Simulation summary

Rb2MoO4 (C2/m) was studied in r2SCAN+rVV10, where its density equals 4.01 g/cm³, its energy above competing phases equals -141 meV/atom and its cohesive energy equals 5.02 eV/atom. In experiments on it, the density is 3.877 g/cm³ (I, monoclinic, X-ray powder diffraction).

Within the study of a defect (r2SCAN+rVV10, against HSE06's band edges, with one trapped carrier's self-interaction removed), the Zn vacancy (V_Zn) in ZnAlON (Pmc2_1) is found to have a defect's formation energy in mid-gap, under the growth that favours it of 4.09 eV.

silver indium telluride (P-4m2) was studied in G0W0@r2SCAN (with r2SCAN's spin-orbit coupling added), where its calculated least direct gap by G0W0 with spin-orbit coupling equals 0.48 eV and its calculated excess of the least direct gap over the band gap by G0W0 with spin-orbit coupling equals 0.00 eV.

spinel Y2CdS4 (Fd-3m) was studied in r2SCAN+rVV10, where its density equals 3.95 g/cm³, its energy above competing phases equals 6 meV/atom and its cohesive energy equals 5.14 eV/atom. As measured, it has a density of 3.94 g/cm³ (spinel, X-ray density).

Within r2SCAN, Zr7O8N4 (P1) is found to have an energy of formation of -3.03 eV per atom.

Cs2Pt3Se4 (Fmmm) was studied in r2SCAN+rVV10, where its density equals 7.56 g/cm³, its energy above competing phases equals -9 meV/atom and its cohesive energy equals 4.23 eV/atom.

GdCuGa2 (Cmcm) was studied in r2SCAN, where its largest atomic moment equals 7.13 μB, its magnetisation equals 1.19 T, its size of the spin polarisation at Fermi level equals 25 % and its lead of parallel spins over the best other order equals 11 meV per magnetic atom.

Within r2SCAN+rVV10, Sc2InTe4 (Cmcm) is found to have a bulk modulus of 48 GPa.

D019 ZrNi3 (P6_3/mmc) was studied in PBEsol, where its bulk modulus equals 193 GPa.

Within r2SCAN, Tl3Mo15Se19 (P21/m) is found to have an energy of formation of -0.60 eV per atom.

the orthorhombic distrontium germanide (100) surface was studied in r2SCAN, where its surface energy equals 0.61 J/m².

Within r2SCAN, ZrAs4O12 (Pbcn) is found to have a density of 3.43 g/cm³, an energy above competing phases of 79 meV/atom and a cohesive energy of 4.64 eV/atom.

Ga2AlAsTe3 (Cm) was studied in r2SCAN, where its volume equals 29.1 Å³ per atom.

Within r2SCAN+U, Lu7CoW8O32 (C2) is found to have a net moment of 0.02 μB per atom.

CsDyS2 (R-3m) was studied in optB86b-vdW, where its volume equals 28.4 Å³ per atom.

Within RPBE, the BiRhSe (100) surface (P2_13) is found to have an adsorption energy of H by RPBE of 0.01 eV.

Within r2SCAN+rVV10, Zn2In2Se5 (R3m) is found to have an energy of formation of -0.69 eV per atom.

LiSiF5 (C2/c) was studied in GW (G0W0@r2SCAN), where its calculated band gap equals 13.58 eV.

Within LDA, ZrNb3C (Pnma) is found to have a bulk modulus of 190 GPa.

the CsBiCdTe3 (010) surface (Cmcm) was studied in HSE06, as a correction to r2SCAN+rVV10, where its ionisation energy by HSE06 equals 3.35 eV and its electron affinity by HSE06 equals 2.04 eV.

SrYScTe4 (Pnma) was studied in HSE06, where its calculated band gap equals 1.27 eV.

the Ce2Zn17 (0001) surface (R-3m) was studied in RPBE, where its adsorption energy of H by RPBE equals -0.17 eV, its adsorption energy of S by RPBE equals -2.13 eV and its adsorption energy of H less that of S by RPBE equals 1.96 eV.

Within r2SCAN, Sr3Al3Si2 (Cmcm) is found to have a density of 3.09 g/cm³, an energy above competing phases of 9 meV/atom, a cohesive energy of 3.62 eV/atom and a states at Fermi level of 0.31 per eV per atom.

LiCu7Ga8O16 (P1) was studied in HSE06, where its calculated band gap equals 1.38 eV.

Within r2SCAN, NbMo (Cmmm) is found to have a density of 9.41 g/cm³, an energy above competing phases of 49 meV/atom, a cohesive energy of 6.11 eV/atom and a states at Fermi level of 0.59 per eV per atom.

LiScGeO4 (Pnma) was studied in r2SCAN+rVV10, where its bulk modulus equals 107 GPa.

Within r2SCAN+U, TmMn2O6 (P-31m) is found to have a shear modulus of 65 GPa and a Young's modulus of 175 GPa.

Within r2SCAN, Ba2SrV2O8 (R3m) is found to have a calculated band gap of 4.15 eV.

NiFe8Ga7Te8O48 (C2) was studied in HSE06, where its calculated band gap equals 2.61 eV.

the NbCuSi (112) surface (P4/nmm) was studied in r2SCAN, where its surface energy equals 2.26 J/m².

Within r2SCAN, LaYO2(O2) (P2_1/m) is found to have a bulk modulus of 106 GPa.

CoAlSi (P2_1/m) was studied in RPA on RPBE's orbitals, for r2SCAN's lowest face, where its surface energy by the RPA equals 1.41 J/m².